At the r²SCAN+rVV10 level, one H2 molecule in a-C:H (36 at.% H, C96H54) (site: one cell's bottleneck, ring: 23 C, center to nearest atom of undisturbed glass: 1.64 Å, shortest contact: H–H 1.73 Å) (remark: this method missed its lab check on average over such films; the glass is a bond-switching model) shows a permeation barrier (highest point on the lowest-barrier path through the glass, relative to the free gas) of 0.72 eV, a diffusion activation energy E_D (maximum along the most favourable pathway through the glass, measured from the most stable site) of 0.77 eV and a ZPVE contribution to the permeation energy barrier of 0.15 eV. According to r²SCAN on r²SCAN+rVV10 geometries, one HCl molecule in porous organosilicate glass (SiCOH) with two methyl groups to three Si (modelled as Si27C18O45H54) (remark: not checked against measurements; the glass is a bond-switching model; in some cells a lower path may be missing, or the top is approximate, as no saddle converged, or the gas only turns or shifts at the saddle) has an energy barrier for permeation from the gas phase to the highest saddle point on the most favourable path through the glass, median across 5 simulation cells of -0.09 eV and a median migration energy E_m of 5 model cells (deepest site to the peak of the lowest-barrier path across the glass) of 0.17 eV. At the PBE0-D3(BJ) on r²SCAN+rVV10 geometries level, one CO molecule in PSG with a cation fraction P/(P + Si) of 1/9 (model Si32P4O74) (at the bottleneck in one periodic cell, closest contact 2.53 Å between O of the gas and O of the glass, opening centred 2.21 Å from the nearest atom of the undisturbed structure) (remark: not checked against measurements; the glass is a bond-switching model) shows a permeation barrier (highest point on the lowest-barrier path through the glass, relative to the free gas) of 0.76 eV and a diffusion activation energy E_D (maximum along the most favourable pathway through the glass, measured from the most stable site) of 1.10 eV. At the r²SCAN+rVV10 level, one HCl molecule in organosilica glass (SiCOH) with Si:CH3 = 3:1 (model composition Si30C10O55H30) (remark: not checked against measurements; the glass is a bond-switching model; in some cells one of the path's saddles is unconfirmed, so the barrier may be too low, or the top is approximate, as no saddle converged, or what the saddle joins is unconfirmed, or a lower path may be missing) shows an energy barrier for permeation from the gas phase to the highest saddle point on the most favourable path through the glass, median across 5 simulation cells of 0.40 eV, a zero-point-corrected permeation barrier (maximum along the most favorable pathway through the glass, referenced to the isolated gas-phase species, median of 5 simulation cells) of 0.46 eV, a median migration energy E_m of 5 model cells (deepest site to the peak of the lowest-barrier path across the glass) of 0.83 eV and a diffusion barrier height ΔE‡ + ΔZPE (highest point of the easiest path through the glass minus the lowest site, median of 5 cells) of 0.84 eV. At the PBE0-D3(BJ) on r²SCAN+rVV10 geometries level, one N2 molecule in H-free amorphous silicon oxycarbide with 9 at.% C (Si42C10O64 model) (one amorphous cell, at its Si12C1O11 ring bottleneck, nearest atom 2.82 Å from the center in the gas-free matrix, minimum penetrant–matrix distance N–O 2.90 Å) (remark: not checked against measurements; the glass is a bond-switching model; for the intact gas, which may also react with the glass; the top is approximate, as no saddle converged) shows a permeation barrier (highest point on the lowest-barrier path through the glass, relative to the free gas) of -0.10 eV and a diffusion activation energy E_D (maximum along the most favourable pathway through the glass, measured from the most stable site) of 0.18 eV. According to r²SCAN+rVV10, one Ne atom in SiO2 (amorphous, densified) (one amorphous cell, at its Si7O7 ring bottleneck, nearest atom 2.06 Å from the center in the gas-free matrix, minimum penetrant–matrix distance Ne–O 2.30 Å) (remark: not checked against measurements; the glass is a bond-switching model) has a permeation barrier (highest point on the lowest-barrier path through the glass, relative to the free gas) of 0.84 eV, a diffusion activation energy E_D (maximum along the most favourable pathway through the glass, measured from the most stable site) of 0.98 eV and a ZPVE contribution to the permeation energy barrier of 0.04 eV. At the r²SCAN+rVV10 level, one Ne atom in a-SiO2 (1 OH per 6 Si, Si36O75H6 supercell) (one amorphous cell, at its Si7O7 ring bottleneck, nearest atom 2.1 Å from the center in the gas-free matrix, minimum penetrant–matrix distance Ne–O 2.34 Å) (remark: not checked against measurements; the glass is a bond-switching model) shows a permeation barrier (highest point on the lowest-barrier path through the glass, relative to the free gas) of 0.42 eV, a diffusion activation energy E_D (maximum along the most favourable pathway through the glass, measured from the most stable site) of 0.58 eV and a ZPVE contribution to the permeation energy barrier of 0.03 eV. According to r²SCAN on r²SCAN+rVV10 geometries, one Kr atom in organosilicate glass (SiCOH) with CH2 as a quarter of its bridges (modelled as Si32C16O48H32) (at one cell's bottleneck, in a ring of 8 Si, 2 C and 6 O atoms, centred 1.7 Å from the nearest atom of the undisturbed glass, closest contact Kr to H 2.77 Å) (remark: not checked against measurements; the glass is a bond-switching model) has a permeation barrier (highest point on the lowest-barrier path through the glass, relative to the free gas) of 1.18 eV and a diffusion activation energy E_D (maximum along the most favourable pathway through the glass, measured from the most stable site) of 1.19 eV.